1. Y4GeS3 [I4/mmm]: r2SCAN magnetic moment 0.00 μB/atom
2. rubidium sodium holmium iodide RbNa2HoI6 [C2]: r²SCAN+rVV10 density 3.98 g/cm³, energy above competing phases 25 meV/atom